[BEEF-vdW] tetragonal Pd4La2As3P (No. 115), Au(Pd) defect (site 1 of 3), 1 in every 16 substituted (remark: doubtful: it includes the strain energy of another functional's geometry): ΔE_sub = 0.8 eV
[SevenNet-l3i5+D3(BJ) (machine-learned potential)] hexagonal ZrSSe (No. 186), neutral Va(Se) defect, 24-atom supercell, referenced to the pure elements: formation energy E_f = 2.9 eV
[hybrid DFT (HSE06)] hexagonal InZnCa (No. 189) (remark: doubtful: it includes the strain energy of another functional's geometry): enthalpy of formation = -0.3 eV per atom
[hybrid DFT (HSE06)] tetragonal OsLaGe3 (No. 107), (1 0 0) surface, t_film = 13.2 Å: near-Fermi-level density of states (DOS, window half-width ≈ 0.2 eV) = 0.345 states/eV per atom
[SG4] cubic NiInSb (No. 216), (1 1 0) surface, t_film = 8.7 Å: near-Fermi-level density of states (DOS, window half-width ≈ 0.2 eV) = 0.360 states/eV per atom
[PBEsol+DMFT] ZrTiCSe (P63mc), neutral Ti interstitial, 32-atom cell: largest screened d-shell local moment in the paramagnetic phase = 0.209 μB, largest instantaneous d-shell magnetic moment = 1.602 μB
[DFT-LDA] tetragonal HfTe (No. 129), two-dimensional (2D) nanosheet, 2-layer stack: near-Fermi-level density of states (DOS, window half-width ≈ 0.2 eV) = 0.715 states/eV per atom
[HSE06+D3] monoclinic Sn3TiS7Se (No. 6), two-dimensional (2D) nanosheet, 1 layer thick: electron affinity χ = 5.6 eV